| Formula | Symmetry | System | experiment | Method | Remark | Result |
|---|---|---|---|---|---|---|
| cubic perovskite calcium ruthenium trioxide | - | - | - | PBE | not the ground state | mean density of states in a window of roughly ±0.2 eV centred on EF 0.498 states/eV per atom; spin polarization P close to the Fermi level 2.69 % |
| cubic Laves phase SrAl2 | - | - | - | PW91+SOC | - | mean density of states in a window of roughly ±0.2 eV centred on EF 0.510 states/eV per atom |
| ZrTa2 | I4/mmm, #139 | +1.5% uniaxial strain along [001] | - | LDA | - | mean density of states in a window of roughly ±0.2 eV centred on EF 1.307 states/eV per atom; total energy per atom referenced to zero strain 1.546 meV per atom; uniaxial normal stress (compression negative) 2.006 GPa |
| LaNiGa2 | Cmmm, #65 | at 6 GPa | - | LDA | - | mean density of states in a window of roughly ±0.2 eV centred on EF 0.688 states/eV per atom |
| palladium ditelluride (PdTe2) | P-3m1, #164 | at 8 GPa | PdTe2 (CdI2 type, P-3m1) at ambient pressure: melting point = 1013 K | r2SCAN | - | mean density of states in a window of roughly ±0.2 eV centred on EF 0.427 states/eV per atom; mean magnitude of the group velocity on the Fermi surface 7.558 10⁵ m/s; m.p. 1213 K |
| Cr3Si-type Mo3Al | - | +1.2% biaxial strain in the (001) plane | - | PBE | - | mean density of states in a window of roughly ±0.2 eV centred on EF 0.460 states/eV per atom |
| Fe2PtPd | P4/mmm | - | - | r2SCAN | - | mean density of states in a window of roughly ±0.2 eV centred on EF 0.574 states/eV per atom; mean magnitude of the group velocity on the Fermi surface 4.718 10⁵ m/s; spin polarization P close to the Fermi level -54.33 %; largest atomic spin magnetic moment 3.185 Bohr magnetons |
| TiNbN2 | P4/mmm, #123 | - | - | PBE | - | mean density of states in a window of roughly ±0.2 eV centred on EF 0.476 states/eV per atom; mean magnitude of the group velocity on the Fermi surface 7.688 10⁵ m/s |
| YO | F-43m | - | - | PBEsol | - | mean density of states in a window of roughly ±0.2 eV centred on EF 0.757 states/eV per atom; mean magnitude of the group velocity on the Fermi surface 3.960 10⁵ m/s |
| Ta2S5 | Cmmm | - | - | r2SCAN | - | mean density of states in a window of roughly ±0.2 eV centred on EF 0.500 states/eV per atom |
| Cu2AuIn2 | P3m1, #156 | +1% biaxial strain in the (10-10) plane | - | LDA | - | mean density of states in a window of roughly ±0.2 eV centred on EF 0.250 states/eV per atom |
| PdNi3Ge2Si2 | Pm, #6 | +1.6% biaxial strain in the (100) plane | - | PBE+rVV10L | - | mean density of states in a window of roughly ±0.2 eV centred on EF 0.317 states/eV per atom; average of the two in-plane principal stresses (tension taken as positive) 3.469 GPa |
| Fe3NiB2 | Fmm2, #42 | +2% biaxial strain in the (001) plane | - | r2SCAN | - | mean density of states in a window of roughly ±0.2 eV centred on EF 0.401 states/eV per atom; spin polarization P close to the Fermi level -33.15 %; largest atomic spin magnetic moment 2.480 Bohr magnetons |
| simple cubic arsenic | - | - | - | PBEsol | doubtful | mean density of states in a window of roughly ±0.2 eV centred on EF 0.423 states/eV per atom |
| LaRu2P2 | I4/mmm | - | - | AM05 | - | mean density of states in a window of roughly ±0.2 eV centred on EF 0.479 states/eV per atom |
| SnGe | P63mc, #186 | - | - | PBEsol | - | mean density of states in a window of roughly ±0.2 eV centred on EF 0.040 states/eV per atom; total energy with respect to the P3m1 structure -37.46 meV per atom |
| NbSiO4 | Cmmm, #65 | - | - | PBE | - | mean density of states in a window of roughly ±0.2 eV centred on EF 0.209 states/eV per atom; shear modulus (VRH average) 156.5 GPa; E_Hill 391.1 GPa |
| SrCaRu2O6 | I-42m, #121 | at 12 GPa | - | LDA | - | mean density of states in a window of roughly ±0.2 eV centred on EF 0.787 states/eV per atom; spin polarization P close to the Fermi level -11.46 %; largest atomic spin magnetic moment 0.583 Bohr magnetons |
| SrAl2SnO6 | P4/mmm, #123 | - | - | PBE | - | mean density of states in a window of roughly ±0.2 eV centred on EF 0.234 states/eV per atom |
| Ge2InGaSe5 | P3m1, #156 | - | - | rev-vdW-DF2 | doubtful | mean density of states in a window of roughly ±0.2 eV centred on EF 0.097 states/eV per atom |
| TaCu | P63/mmc | - | - | revPBE | doubtful | mean density of states in a window of roughly ±0.2 eV centred on EF 0.458 states/eV per atom; mean magnitude of the group velocity on the Fermi surface 3.344 10⁵ m/s |
| Ni2Al | P-3m1, #164 | +4.5% uniaxial strain along [11-20] | - | r2SCAN | - | mean density of states in a window of roughly ±0.2 eV centred on EF 0.500 states/eV per atom; total energy per atom referenced to zero strain 5.220 meV per atom; uniaxial normal stress (compression negative) 5.552 GPa |
| Mo3Ga | Cmmm | - | - | r2SCAN | - | mean density of states in a window of roughly ±0.2 eV centred on EF 0.529 states/eV per atom; mean magnitude of the group velocity on the Fermi surface 5.628 10⁵ m/s |
| NbHf2MoC4 | Cmm2, #35 | - | - | PBEsol | - | mean density of states in a window of roughly ±0.2 eV centred on EF 0.699 states/eV per atom |